LDA predicts that a sheet of Sn2BiSb3Te8 (Pm) (2 layers) has a hole mass (harmonic mean over directions) of 0.255 m_e.